formula; functional; remark; ΔH_rxn at 298 K [kJ/mol]
gas-phase ligand exchange MoH2Cp2 + AlH3 → MoH3Cp + AlH2Cp; PBE0-D3(BJ)//ωB97X-D3(BJ); not checked against measurements; 234.2